Computed values

[DFT-HSE06] CuF3 (space group No. 182), (10-10) biaxial strain, ε = -1%: calculated smallest direct gap = 0.399 eV, energy relative to the unstrained cell = -60.13 meV/atom, mean in-plane stress, positive in tension = -0.528 GPa
[WC] K2AgRhH6 (space group No. 164), cell parameters taken from Rb2AgRhH6: calculated smallest direct gap = 2.141 eV